Computed values

At the PBEsol level, an IrLaMgGe$_2$(1 0 0) slab [I-4m2, #119] (12.5 Å film) shows an electron work function of 3.66 eV. According to r2SCAN+D3(BJ)-ATM+SOC, an IrYCa(1 1 0) slab [F-43m, #216] (16.6 Å film) has an electron work function of 3.04 eV. According to LDA, an InPu(1 1 0) slab [P4/mmm, #123] (11.0 Å film) has an electron work function of 4.05 eV. According to HSE06, the (100) surface of La3CoBi [I4/mcm] (3.7 Å film) has an electron work function of 2.18 eV.